At the DFT-LDA level, TlGa2P3 (I-4m2) shows a formation energy from the elements of -0.19 eV atom⁻¹.
According to optB88-vdW, Ge2SbAlTe5 (P3m1) (remark: doubtful: it includes the strain energy of another functional's geometry) has a formation energy from the elements of -0.20 eV atom⁻¹.
According to GGA-PBEsol, Al5GaP6 (P31m) has a formation energy from the elements of -0.54 eV atom⁻¹.
At the GGA-PBE level, FeCo2 (P-3m1) shows a formation energy from the elements of 0.04 eV atom⁻¹.
According to r2SCAN meta-GGA, Cd5S2SeTe2 (R3m) has a formation energy from the elements of -0.67 eV atom⁻¹.
According to MACE-MPA-0 (machine-learned potential), AgCuIn (I4mm) has a formation energy from the elements of 0.04 eV atom⁻¹.
According to DFT-LDA, Re2SSeTe2 (P3m1) (remark: doubtful: it includes the strain energy of another functional's geometry) has a formation energy from the elements of 0.02 eV atom⁻¹.
According to GGA-PBEsol, LiInO2 (P4_12_12) has a formation energy from the elements of -1.72 eV atom⁻¹.
According to GGA-PBE, NbMoCN (P3m1) has a formation energy from the elements of -0.60 eV atom⁻¹.
At the MACE-MPA-0 (machine-learned potential) level, VTaC2 (P2/m) shows a formation energy from the elements of -0.54 eV atom⁻¹.
According to r²SCAN+D3(BJ), In2GaAlAs4 (P3m1) (remark: doubtful: it includes the strain energy of another functional's geometry) has a formation energy from the elements of -0.39 eV atom⁻¹.
According to GGA-PBEsol, Sn2GeSi5 (P3m1) has a formation energy from the elements of 0.14 eV atom⁻¹.
At the r2SCAN meta-GGA level, Hg7S6Se (Imm2) shows a formation energy from the elements of -0.20 eV atom⁻¹.
At the GGA-PBE level, TiSiC2 (P6_3mc) shows a formation energy from the elements of -0.12 eV atom⁻¹.
According to GGA-PBEsol, ScGaN2 (C2) (remark: doubtful: it includes the strain energy of another functional's geometry) has a formation energy from the elements of -1.08 eV atom⁻¹.
According to PET-OMAD-S (machine-learned potential), PtRh2Al3 (Cmmm) has a formation energy from the elements of -1.05 eV atom⁻¹.